Compound, Case, Theory, Remark, Result
bare Cu(111), "reaction [C6H6N]* + AlCl3 → Cl* + [C6H6N]AlCl2 at a full inhibitor layer of aniline (bound by aniline → C6H6N* + ½ H2; 5.4 per nm²), 1.48 nm² cell", r²SCAN+rVV10, "not checked against measurements; a lower path may exist; a surface atom is drawn up, over an unknown barrier; an inhibitor lifts off the surface, over an unknown barrier; from a constrained structure, not a true saddle; includes a rearrangement of the surface", transition-state energy referenced to the reactants at infinite separation 2.02 eV; activation barrier from the adsorbed state 2.85 eV
bare TiN(100), "reaction Ru(EtCp)(NC4H4) → C11H12NRu* + H* (by C-H scission, on the surface's metal atoms; Ru(EtCp)(NC4H4) = (ethylcyclopentadienyl)(pyrrolyl)ruthenium) at a full inhibitor layer of butanethiol (bound by BuSH → C4H9S* + ½ H2; 5.6 per nm²), 1.78 nm² cell", optB88-vdW//r²SCAN+rVV10, "not checked against measurements; a structure isn't fully relaxed; from a constrained structure, not a true saddle; the inhibitors move aside, over an unknown barrier; the reference layer relaxed to a lower form", "transition-state energy referenced to the reactants at infinite separation 5.78 eV; change in transition-state energy on inhibition, inhibited minus uninhibited, most favourable site on each surface 6.36 eV"
methyl-functionalized amorphous SiO2 (model of SiOCH) with 2.8 Si-CH3/nm² and 1.4 OH/nm², "reaction O-[C3H9Si]* + Ni(dmap)2 → O-Ni(dmap)* + [C3H9Si]dmap (Ni(dmap)2 = bis(1-dimethylamino-2-propoxo)nickel) at a full inhibitor layer of (dimethylamino)trimethylsilane (bound by SiMe3(NMe2) + H* → SiC3H9* + C2H7N; 0.7 per nm²), 1.45 nm² supercell", ωB97M-V//r²SCAN+rVV10, not checked against measurements; an unconfirmed saddle; one patch of a glass that a learned potential made; the slab may have a lower form, transition-state energy referenced to the reactants at infinite separation 1.04 eV; activation barrier from the adsorbed state 2.05 eV
a-Al2O3 with an OH site density of 7.2 sites/nm², "reaction O-[C3H9Si]* + ZnEt2 → O-ZnEt* + [C3H9Si]Et (ZnEt2 = diethylzinc) at a full inhibitor layer of (dimethylamino)trimethylsilane (bound by SiMe3(NMe2) + H* → SiC3H9* + C2H7N; 2.7 per nm²), 1.11 nm² supercell", rev-vdW-DF2//r²SCAN+rVV10, not checked against measurements; one patch of a glass that a learned potential made; the slab has a lower form, "transition-state energy referenced to the reactants at infinite separation 1.48 eV; activation barrier from the adsorbed state 2.10 eV; energy of the adsorbed products relative to the separated reactants -0.13 eV; reaction energy including product desorption, relative to the separated reactants 0.37 eV"
clean (110) surface of tungsten, "reaction Mo(cht)(CO)3 → C10H7MoO3* + H* (by C-H scission; Mo(cht)(CO)3 = tricarbonyl(cycloheptatriene)molybdenum) at a full inhibitor layer of butanal (bound by butanal → C4H7O* + ½ H2; 4.0 per nm²), 1.48 nm² supercell", r²SCAN+rVV10, not checked against measurements, "transition-state energy referenced to the reactants at infinite separation 2.23 eV; activation barrier from the adsorbed state 2.81 eV; change in transition-state energy on inhibition, inhibited minus uninhibited, most favourable site on each surface 8.35 eV"
a-HfO2 with an OH site density of 6.7 sites/nm², "reaction O-H* + HfCpCl3 → O-HfCl3* + CpH (HfCpCl3 = trichloro(cyclopentadienyl)hafnium) at a full inhibitor layer of acetylacetone (enol) (bound by Hacac + OH* → C5H7O2* + H2O; 3.3 per nm²), less one molecule per cell,, 1.19 nm² supercell", r²SCAN+rVV10, not checked against measurements; one patch of a glass that a learned potential made, "transition-state energy referenced to the reactants at infinite separation 0.88 eV; activation barrier from the adsorbed state 1.39 eV; change in transition-state energy on inhibition, inhibited minus uninhibited, most favourable site on each surface 2.12 eV; energy of the adsorbed products relative to the separated reactants 0.15 eV; reaction energy including product desorption, relative to the separated reactants -1.45 eV"
"Ru(0001), with a quarter layer of O in hcp hollows (2×2)", "reaction HfCp(NMe2)3 → Hf(C5H5)(NMe2)2* + NMe2* (HfCp(NMe2)3 = (cyclopentadienyl)tris(dimethylamido)hafnium), 1.01 nm² cell", RPBE//r²SCAN+rVV10, r2SCAN+rVV10 missed its lab check on barriers; crowded by its periodic images, transition-state energy referenced to the reactants at infinite separation 2.12 eV